First-principles data

La2Ru2I (P63/mmc) by r2SCAN+rVV10 -> unscreened Drude plasma frequency ħω_p 1.84 eV, smallest principal Drude plasma energy ħω_p 0.51 eV, lowest-energy plasmon 9.45 eV, solar absorptance at zero transmittance 53 %, T_lum (film thickness 10 nm) 30 %, hyperbolic bandwidth 0.00 eV
ScHf2 (C2/c) by r2SCAN meta-GGA -> unscreened Drude plasma frequency ħω_p 3.03 eV, smallest principal Drude plasma energy ħω_p 2.98 eV, lowest-energy plasmon 15.79 eV, solar absorptance at zero transmittance 44 %, T_lum (film thickness 10 nm) 20 %, hyperbolic bandwidth 0.00 eV